1. CoGa2Al6 (No. 189): the RPA on formation and cohesion (on r²SCAN's orbitals) (remark: from ferromagnetic hcp Co) formation energy E_f at the RPA level -0.16 eV per atom
2. ZrNb2C2 (No. 166): the RPA on formation and cohesion (on r²SCAN's orbitals) (remark: from hcp Zr) formation energy E_f at the RPA level -0.76 eV per atom
3. Sc3PS2 (Immm): the RPA on formation and cohesion (on r²SCAN's orbitals) formation energy E_f at the RPA level -1.96 eV per atom, RPA cohesive energy 5.39 eV per atom
4. Hf3GaC (No. 63): the RPA on formation and cohesion (on r²SCAN's orbitals) formation energy E_f at the RPA level -0.71 eV per atom, RPA cohesive energy 6.49 eV per atom